HISS predicts that the (11-20) surface of ZnAlPS (R3m) (9.6 Å film) has an EA of 3.75 eV.
revTPSS gives Zr3Hf3B3N2 (No. 8) (remark: doubtful: it includes the strain energy of another functional's geometry) an excess enthalpy over a mechanical mixture of C2/m Zr6B3N2 and C2/m Hf6B3N2 of 3.000 meV atom⁻¹.
PET-OMAD-S (machine-learned potential) gives a neutral Al vacancy in Pd5Al3 (P63/mcm) (32-atom cell, Al-rich) a formation energy E_f of 2.63 eV.
r²SCAN predicts that a platinum dopant on an iridium site in IrCa6Sr2 (No. 225) (1 in every 4 substituted) has a density of electronic states g(E) within roughly 0.4 eV on either side of the Fermi level of 0.872 states/eV per atom.
r²SCAN gives a neutral Sn vacancy (5-fold site) in Ba2Ag4InSn3 (P-4m2) (30-atom cell) a density of electronic states g(E) within roughly 0.4 eV on either side of the Fermi level of 0.497 states/eV per atom.
HISS+SOC predicts that the (010) surface of MgTe2 (Pnnm) (10.6 Å film) (remark: doubtful: it includes the strain energy of another functional's geometry) has a specific surface energy of 0.32 J/m².
LDA gives Sn3SrBa4O12 (No. 229) a density of electronic states g(E) within roughly 0.4 eV on either side of the Fermi level of 0.760 states/eV per atom.
GGA-PBEsol gives Mg2RuGa3 (R-3m) a density of electronic states g(E) within roughly 0.4 eV on either side of the Fermi level of 0.398 states/eV per atom.
HSE gives neutral antisite titanium on the zirconium sublattice in Zn4TiZr (No. 216) (24-atom supercell, elemental reference states) (remark: doubtful: it includes the strain energy of another functional's geometry) a formation energy E_f of 0.34 eV.
PET-OMat-S (machine-learned potential) gives a neutral calcium monovacancy in AlZn3Cu4Ca2 (No. 115) (30-atom supercell, elemental reference states) a formation energy E_f of 2.79 eV.
HSE gives InPt2Hf2Sb (No. 122) a conduction-band effective mass of 0.64 m_0.
HSE predicts that the (111) facet of Rh6Ti2B (No. 225) (t_film = 4.5 Å) has a calculated E_gap of 0.00 eV.
GGA-PBEsol gives Ag2AlGaSSe3 (P1) a ν (Hill average) of 0.342, a vL (polycrystal) of 3.767 km s⁻¹, a polycrystalline transverse sound velocity of 1.847 km s⁻¹ and a Debye temperature from elastic constants of 216.5 K.
r2SCAN+rVV10 gives an ultrathin sheet of VHf2S6 (No. 148) (1 ML) a workfunction of 6.34 eV.
HSE gives the (010) facet of Pd3HfSc2Ge3 (No. 38) (t_film = 17.4 Å) a calculated E_gap of 0.00 eV.
MACE-MPA-0 (machine-learned potential) predicts that Sn2ZnCdSb4 (No. 40) has a G_VRH of 10.23 GPa, a Hill-averaged Young's modulus of 28.21 GPa, a maximum zone-centre vibrational frequency of the computational cell of 190.5 cm^-1, a ν (Hill average) of 0.379, a vL (polycrystal) of 3.095 km s⁻¹ and a polycrystalline transverse sound velocity of 1.366 km s⁻¹.
GGA-PBEsol predicts that a zinc dopant on a nickel site (site 1 of 3) in Al5CuNi3Co (No. 99) (1 in every 12 substituted) has a ΔE_sub of 1.42 eV.
SCAN+rVV10 predicts that a neutral arsenic monovacancy (site 3 of 4) in Al5GaAs4Sb2 (No. 156) (48-atom supercell, elemental reference states) (remark: doubtful: it includes the strain energy of another functional's geometry) has a formation energy E_f of 4.32 eV.
SCAN+rVV10 predicts that a neutral hydrogen monovacancy in FeMgRb2H6 (No. 164) (60-atom supercell, elemental reference states) (remark: doubtful: it includes the strain energy of another functional's geometry) has a formation energy E_f of 1.76 eV.
HSE predicts that a neutral lanthanum monovacancy (next to 1 Ir, 2 Pd and 3 Te) in PdIrLa4Te2 (No. 10) (32-atom supercell, elemental reference states) (remark: doubtful: it includes the strain energy of another functional's geometry) has a formation energy E_f of 3.33 eV.
PBEsol+DMFT gives a neutral tin monovacancy in Sn4Cu3CaO12 (No. 204) (40-atom supercell) a largest paramagnetic-state d-shell local moment at long times of 0.415 μ_B and a highest instantaneous on-site magnetic moment of the d electrons of 0.858 μ_B.
optB86b-vdW+SOC predicts that NbNi8 (I4/mmm) has a net spin moment of 0.08 μB per atom.
GGA-PBEsol gives Pt3Pd5Mo4 (No. 5) a formation energy per atom of -0.25 eV per atom.
SCAN+rVV10 gives an antimony dopant on a tin site in Sn2PtSc6 (No. 157) (1 in every 12 substituted) a density of electronic states g(E) within roughly 0.4 eV on either side of the Fermi level of 1.161 states/eV per atom.
LDA gives InCu2Ca5 (No. 69) a density of electronic states g(E) within roughly 0.4 eV on either side of the Fermi level of 0.696 states/eV per atom.
r²SCAN gives Rh3W (No. 139) a formation energy per atom of -0.24 eV per atom.
HSE predicts that Zr6B2CS3 (C2/m) has a density of electronic states g(E) within roughly 0.4 eV on either side of the Fermi level of 0.273 states/eV per atom.
r²SCAN predicts that Ga2Co2Sr (No. 129) (remark: doubtful: it includes the strain energy of another functional's geometry) has a formation energy per atom of -0.08 eV per atom.
r²SCAN gives the (110) facet of Ga4Co2Zr3 (No. 12) (t_film = 14.9 Å) a workfunction of 3.98 eV.
HISS predicts that GaZnCuSe3 (No. 8) has a calculated E_gap of 1.62 eV.
optPBE-vdW predicts that Rb substituting for Cs in CsTcCl6 (R-3m) (1 in 4) (remark: doubtful: the average over energy may be far from the value at the Fermi level itself, and can even change the other way) has a density of electronic states g(E) within roughly 0.4 eV on either side of the Fermi level of 0.903 states/eV per atom.
PET-OMAD-S (machine-learned potential) predicts that a cadmium dopant on an aluminum site (site 1 of 2) in AlGa2P3 (No. 6) (1 in every 4 substituted) has a ΔE_sub of 1.76 eV.